Calculated properties

At the r²SCAN level, Ti2Co2RhIrSi2 (P-4m2, tetragonal) shows a CIE L* of 74, a CIELAB a* of 1, a b* (CIELAB color) of -6 and a C* (CIELAB color) of 6. At the r2SCAN+rVV10 level, TlBiCuCl6 (C2, monoclinic) shows an electron effective mass m* of 37.00 m_e. At the r²SCAN level, BaTaVO6 (P3, trigonal) shows an n-type DOS effective mass of 15 m_e, a conduction band effective density of states N_c at 300 K of 1.4e+21 per cm³, an energy distance from the lowest conduction band to the next of 0.03 eV, an effective mass of holes of 2.5 m_e, a hole density-of-states effective mass of 2.4 m_e and a valence-band effective DOS at 300 K of 9.1e+19 per cm³. At the r2SCAN+rVV10 level, C7NBrF4 (Pna21, orthorhombic) shows a 2p-projected electron count per C site in the occupied bands of 2.4, an occupied C 2p band center relative to the valence band maximum of -5.56 eV, a 2p-projected electron count per N site in the occupied bands of 3.5, an occupied N 2p band center relative to the valence band maximum of -3.02 eV, a 4p-projected electron count per Br site in the occupied bands of 4.9 and an occupied Br 4p band center relative to the valence band maximum of -2.16 eV. According to r²SCAN, YSc2B6 (P6/mmm, hexagonal) has a 4d-projected electron count per Y site in the occupied bands of 2.1, a normalized first moment of the occupied Y 4d projected density of states about E_F of -3.31 eV, a 3d-projected electron count per Sc site in the occupied bands of 1.7, a normalized first moment of the occupied Sc 3d projected density of states about E_F of -2.39 eV, a 2p-projected electron count per B site in the occupied bands of 2.5 and a normalized first moment of the occupied B 2p projected density of states about E_F of -3.39 eV. At the r²SCAN level, Cu2Au6Ga (P42/mnm, tetragonal) shows a distance between the nearest gold and gallium atoms of 2.62 angstrom and a distance between the nearest copper and gold atoms of 2.71 angstrom. According to r2SCAN+rVV10, Cs2PbIBrCl2 (I4mm, tetragonal) has an n-type DOS effective mass of 0.82 m_e, a conduction band effective density of states N_c at 300 K of 1.9e+19 per cm³, an energy distance from the lowest conduction band to the next of 0.00 eV, an effective mass of holes of 0.48 m_e, a hole density-of-states effective mass of 1.2 m_e and a valence-band effective DOS at 300 K of 3.4e+19 per cm³. According to r2SCAN+rVV10, Rb2PdI4 (P4/mmm, tetragonal) has a formation energy relative to the convex hull of 20 meV per atom, a cohesive energy E_c of 2.78 eV atom⁻¹, a D_calc of 4.24 g/cm3 and a ΔE_f with SOC of -1.060 eV atom⁻¹. According to r²SCAN, HfTi3Ru4 (Pmmm, orthorhombic) has an unscreened free-carrier plasma energy ħω_p of 4.56 eV, a lowest unscreened intraband plasma energy over electric-field directions of 4.46 eV, a lowest plasmon energy of 10.62 eV, a total solar absorptance of an opaque surface of 44 %, a luminous transmittance T_lum for a 10 nm thin film of 11 % and a hyperbolic bandwidth of 0.00 eV. According to r2SCAN+rVV10, RbKTe (Pnma) has an n-type DOS effective mass of 0.27 m_e, a conduction band effective density of states N_c at 300 K of 3.5e+18 per cm³, an energy distance from the lowest conduction band to the next of 0.99 eV, an effective mass of holes of 3.1 m_e, a hole density-of-states effective mass of 3.6 m_e and a valence-band effective DOS at 300 K of 1.7e+20 per cm³. According to r²SCAN, EuC2O2N2 (R3c, rhombohedral) has an opposite-spin valence band edge below the VBM of 3.91 eV and a fully spin-polarised energy range at the bottom of the conduction band of 0.13 eV. According to r²SCAN, NbFeB (P-62m, hexagonal) has a N_4d(E_F) of Nb in states/(eV·Nb atom) of 0.49, a N_3d(E_F) of Fe in states/(eV·Fe atom) of 0.54 and a N_2p(E_F) of B in states/(eV·B atom) of 0.13.